DFT results

When the reaction [C6H5O]* + MoCl5 → Cl* + [C6H5O]MoCl4* at a full inhibitor layer of phenol (bound by phenol → C6H5O* + ½ H2; 2.7 per nm²) on clean W(110) (1.48 nm² cell) is calculated with r²SCAN+rVV10, the reacting Mo-O distance at the transition state is 2.83 Å, the reacting Mo-Cl distance at the transition state is 2.62 Å and the reacting Cl-W distance at the transition state is 3.18 Å.